Computed values

Crystal, Space group, Case, Method, Remark, Surface energy [J/m2]
B1 InN, -, "(110) facet, 8.2 Å film", DFT (LDA), doubtful: it includes the strain energy of another functional's geometry, 1.9
MgCdZnO3, P3m1, "(11-20) surface, 4.7 Å film", DFT (LDA), doubtful: it includes the strain energy of another functional's geometry, 1.6
CrAs, "Pnma, orthorhombic", "(010) facet, 5.4 Å film", DFT-PBE, -, 1.3
InGaAlP3, "Imm2, orthorhombic", "(010) facet, 6.0 Å film", DFT-PBEsol, doubtful: it includes the strain energy of another functional's geometry, 0.9
B2 NiMn, -, "(110) facet, 12.2 Å film", DFT-PBEsol, -, 2.0
ZrS, P4/nmm, "(001) surface, 21.4 Å film", PW91, doubtful: it includes the strain energy of another functional's geometry, 0.2
Pd3Li, Pm-3m, "(111) surface, 9.0 Å film", DFT-r2SCAN, doubtful: it includes the strain energy of another functional's geometry, 1.3
Ta2GeSi3, Amm2, "(010) surface, 9.3 Å film", DFT-PBEsol, -, 2.3
ordered Sn0.5Ge0.5Te, "Cm, monoclinic", "(010) facet, 8.6 Å film", DFT-r2SCAN, doubtful: it includes the strain energy of another functional's geometry, 0.2
TiSiO4, "Cmmm, orthorhombic", "(010) facet, 9.4 Å film", DFT-PBE, doubtful: it includes the strain energy of another functional's geometry, 1.1
IrNi2Au, "Pmmm, orthorhombic", "(110) facet, 8.7 Å film", DFT-PBE, -, 1.5
CoCu3, "Fm-3m, cubic", "(110) facet, 6.1 Å film", PET-OMat-S (machine-learned potential), -, 1.6